DFT results

formula  space group  functional  n_r2SCAN  birefringence Δn (r2SCAN)
lithium indium oxide  R-3m  r2SCAN, on the structure from r2SCAN+rVV10, of the electrons alone, at long wavelengths  1.947  0.173